Simulation summary

| formula | space group | system | functional | remark | result |
|---|---|---|---|---|---|
| Sr3Ta2O7 | I4/mmm | - | vdW-DF | - | electronic DOS in a window of about ±0.4 eV centered on the Fermi energy 0.219 states/eV per atom |
| HfTiIr4Zn2 | P4/mmm | - | r2SCAN | doubtful | electronic DOS in a window of about ±0.4 eV centered on the Fermi energy 0.180 states/eV per atom |
| Sr3Zn3Ga | P-1 | - | r2SCAN | - | electronic DOS in a window of about ±0.4 eV centered on the Fermi energy 0.630 states/eV per atom |
| Sc2Pt4AlGe | Amm2 | iridium atom occupying a platinum lattice site (next to 1 Al, 2 Ge, 4 Pt and 4 Sc), 1 of 12 replaced | vdW-DF-C09 | - | electronic DOS in a window of about ±0.4 eV centered on the Fermi energy 0.354 states/eV per atom |
| Sc3SiC | Pm-3m | neutral carbon on the silicon site, supercell of 35 atoms | r2SCAN | - | electronic DOS in a window of about ±0.4 eV centered on the Fermi energy 0.497 states/eV per atom |
| LaGaAl | P63/mmc | Ge substituting for Ga, 1 in 8 | MS-PBEl | - | electronic DOS in a window of about ±0.4 eV centered on the Fermi energy 0.552 states/eV per atom |
| Ca4Ir | Pm-3m | neutral vacancy on the calcium sublattice (2-fold site), supercell of 40 atoms | HSE12s | - | electronic DOS in a window of about ±0.4 eV centered on the Fermi energy 0.530 states/eV per atom |
| Sn2Si4CGe5 | R3 | Sb substituting for Sn (next to 4 Ge), 25% Sb | r²SCAN+SOC | - | electronic DOS in a window of about ±0.4 eV centered on the Fermi energy 0.234 states/eV per atom |
| Pd2Si | Fm-3m | Ga substituting for Si, 1 in 8 | MS-B86bl | - | electronic DOS in a window of about ±0.4 eV centered on the Fermi energy 0.434 states/eV per atom |
| Ca2Ni12P7 | P-6 | magnesium atom occupying a calcium lattice site (15-fold site), 1 of 4 replaced | r²SCAN+SOC | - | electronic DOS in a window of about ±0.4 eV centered on the Fermi energy 0.524 states/eV per atom |
| VCu4Ru4 | I4/mmm | - | HSE03 | - | electronic DOS in a window of about ±0.4 eV centered on the Fermi energy 0.679 states/eV per atom |
| Mg3Y3PtCuAl | P3 | neutral vacancy on the yttrium sublattice, supercell of 27 atoms | TASK | - | electronic DOS in a window of about ±0.4 eV centered on the Fermi energy 0.615 states/eV per atom |
| Co3NiSi4 | P4/mmm | Fe substituting for Co (site 3 of 3), 8.33% Fe | PBEsol | - | electronic DOS in a window of about ±0.4 eV centered on the Fermi energy 0.655 states/eV per atom; degree of spin polarisation around EF -14.74 %; total spin moment per cell 3.639 μ_B; maximum local spin moment 0.890 μ_B |
| Mg3PtAl3Ge2 | P-62m | antimony atom occupying a germanium lattice site, 1 of 6 replaced | LAK | - | electronic DOS in a window of about ±0.4 eV centered on the Fermi energy 0.151 states/eV per atom |
| ZrVCu2Ge4 | P4mm | In substituting for Ge (next to 4 Cu and 4 V), 1 in 16 | r2SCAN | - | electronic DOS in a window of about ±0.4 eV centered on the Fermi energy 0.332 states/eV per atom |
| V2TiMoO8 | Cmm2 | nitrogen atom occupying an oxygen lattice site (site 3 of 4), 1 of 16 replaced | r²SCAN+D3(BJ)-ATM | - | electronic DOS in a window of about ±0.4 eV centered on the Fermi energy 0.330 states/eV per atom; degree of spin polarisation around EF 90.10 %; total spin moment per cell 7 μ_B; maximum local spin moment 1.394 μ_B |
| Nb3W | R-3m | neutral tungsten on the niobium site, supercell of 32 atoms | PBEsol | - | electronic DOS in a window of about ±0.4 eV centered on the Fermi energy 1.081 states/eV per atom |
| EuFe2P2 | I4/mmm | - | r2SCAN | - | electronic DOS in a window of about ±0.4 eV centered on the Fermi energy 0.980 states/eV per atom; degree of spin polarisation around EF 55.29 %; maximum local spin moment 6.397 μ_B |
| Sc5Sb4Bi | Immm | - | HISS | - | electronic DOS in a window of about ±0.4 eV centered on the Fermi energy 0.105 states/eV per atom |
| Cu6ZnGa | P-6m2 | - | AM05 | - | electronic DOS in a window of about ±0.4 eV centered on the Fermi energy 0.292 states/eV per atom |
| Ba2Ti5O9 | P4/mmm | - | MS-PBEl | - | electronic DOS in a window of about ±0.4 eV centered on the Fermi energy 0.328 states/eV per atom |
| Ca4Cu3Al | Pmm2 | neutral vacancy on the aluminum sublattice, supercell of 32 atoms | PBEsol | - | electronic DOS in a window of about ±0.4 eV centered on the Fermi energy 0.662 states/eV per atom |
| Pd2AuBi | Fm-3m | silicon atom occupying a bismuth lattice site, 1 of 8 replaced | HSE06 | - | electronic DOS in a window of about ±0.4 eV centered on the Fermi energy 0.271 states/eV per atom |
| Ge7Si5C2 | R3m | neutral vacancy on the silicon sublattice (next to 4 Ge), supercell of 42 atoms | r2SCAN | - | electronic DOS in a window of about ±0.4 eV centered on the Fermi energy 0.155 states/eV per atom |
| MnFeCo3PtNi2 | P2/m | - | EV93 | - | electronic DOS in a window of about ±0.4 eV centered on the Fermi energy 0.950 states/eV per atom; degree of spin polarisation around EF -47.19 %; maximum local spin moment 3.401 μ_B |
| Ti3Ir2NiGa3 | P-62m | - | r²SCAN+rVV10 | - | electronic DOS in a window of about ±0.4 eV centered on the Fermi energy 0.355 states/eV per atom |
| Sr2Pd3CuSb4 | P-4m2 | tin atom occupying an antimony lattice site (site 3 of 3), 1 of 16 replaced | PBEsol | - | electronic DOS in a window of about ±0.4 eV centered on the Fermi energy 0.397 states/eV per atom |
| Ga7AlN6As2 | P3m1 | - | HSE06 | - | electronic DOS in a window of about ±0.4 eV centered on the Fermi energy 0.067 states/eV per atom |
| Ta2MoAlN2 | P4/nmm | neutral vacancy on the tantalum sublattice (site 2 of 2), supercell of 48 atoms | MS-PBEl | - | electronic DOS in a window of about ±0.4 eV centered on the Fermi energy 0.245 states/eV per atom |
| BaSi2 | P6/mmm | cesium atom occupying a barium lattice site, 1 of 12 replaced | r2SCAN | - | electronic DOS in a window of about ±0.4 eV centered on the Fermi energy 0.505 states/eV per atom |
| MnFe15 | Pm-3m | - | r2SCAN | - | electronic DOS in a window of about ±0.4 eV centered on the Fermi energy 0.784 states/eV per atom; degree of spin polarisation around EF -60.33 %; maximum local spin moment 3.367 μ_B |
| Mg4Y5Ag | P4/mmm | Hf substituting for Y (site 3 of 3), 1 in 20 | HSE06 | - | electronic DOS in a window of about ±0.4 eV centered on the Fermi energy 0.779 states/eV per atom |